Simulation summary

When LaNaPtSn (F-43m) is calculated with DFT-PBE, the ρ_calc is 8.75 g/cm³, the energy above the convex hull of competing phases is 133 meV/atom and the cohesive energy E_c is 4.18 eV per atom.

When LiMo3S3 (P63/m) is calculated with DFT (r2SCAN), the volume per atom is 20.4 Å^3/atom.

We ran DFT (r2SCAN) on La5Mg (R32) and found that its volume per atom is 34.8 Å^3/atom.

We ran PBE+U on ferric vanadate (FeVO4) (F-43m) and found that its ρ_calc is 2.00 g/cm³. Measurements on FeVO4 (P-1) find a density of 3.6 g/cm³.

We ran DFT (r2SCAN) on Be5As2Se2 (P-4m2) and found that its net magnetic moment μ is 0.00 μB/atom.

When CuF2H2NiO2 (P2_1) is calculated with r2SCAN+rVV10, the largest altermagnetic band splitting is 0.27 eV, the mean altermagnetic spin-splitting energy ⟨ΔE⟩ is 0.037 eV and the energy of the lowest non-altermagnetic order relative to the lowest altermagnetic order is 2.6 meV per magnetic atom.

When NaTiO(AsO4) (Cmme) is calculated with DFT (r2SCAN), the net magnetic moment μ is 0.00 μB/atom.

We ran r2SCAN+rVV10 on CdCs4P2 (R-3m) and found that its ρ_calc is 3.79 g/cm³, its energy above the convex hull of competing phases is -62 meV/atom and its cohesive energy E_c is 2.12 eV per atom.

We ran DFT (r2SCAN) on MgSiTh (I4/mmm) and found that its ρ_calc is 6.71 g/cm³, its cohesive energy E_c is 4.65 eV per atom and its DOS at E_F is 0.33 per eV per atom.

We ran r2SCAN+rVV10 on Fe2S4V (Cc) and found that its formation energy per atom is -0.77 eV per atom.

We ran r2SCAN+rVV10 on pyrite-type CdS2 (Pa-3) and found that its formation energy per atom is -0.50 eV per atom.

When RbLa2CuS6 (C2/c) is calculated with hybrid DFT (HSE06), the theoretical E_g (direct) is 2.46 eV.

When As2LaSc (R-3m) is calculated with DFT-PBE, the ratio of the DOS at E_F to the average DOS on the emptier side is 0.37 and the average density of states on the emptier side is 0.34 per eV per atom.

When BiCaK (P4/nmm) is calculated with hybrid DFT (HSE06), the theoretical bandgap is 1.38 eV.

We ran r2SCAN+rVV10 on BBaH3O4 (P-1) and found that its net magnetic moment μ is 0.00 μB/atom.

We ran r2SCAN+rVV10 on K2Pd3Se4 (Fddd) (spin polarization neglected) and found that its formation energy per atom is -0.79 eV per atom.

When EuLuO2(OH)2 (P21/m) is calculated with r2SCAN+rVV10, the volume per atom is 10.9 Å^3/atom.

We ran r2SCAN+U on nickel(II) chloride (NiCl2) (Fd-3m) and found that its shear elastic modulus is 22.4 GPa and its elastic modulus is 55.8 GPa.

We ran PBEsol, Reuss's bound at 300 K on Cd3LiRbS4 (R3m) and found that its Reuss lower bound on the bulk modulus at room temperature from GGA-PBEsol is 43.9 GPa.

We ran DFT (r2SCAN) on Br4CsKLi2 (I-4) and found that its formation energy per atom is -1.84 eV per atom.

We ran DFT (r2SCAN) on AgCr2O12S2 (P-1) and found that its volume per atom is 14.0 Å^3/atom.

We ran PBEsol+DMFT at 600 K, paramagnetic on CrGaLi2O4 (P2/c) (double counting: following, kelvin: 600) and found that its PM-phase electronic gap within DMFT is 3.1 eV, its largest screened local moment along one axis from paramagnetic DMFT is 2.9 μ_B and its largest instantaneous local magnetic moment along one axis from DMFT is 3.06 μ_B.

We ran DFT (r2SCAN) on K2LiRh (Fm-3m) and found that its formation energy per atom is 0.68 eV per atom.

When Cr3Li5O8 (C2) is calculated with DFT (r2SCAN), the formation energy per atom is -2.29 eV per atom.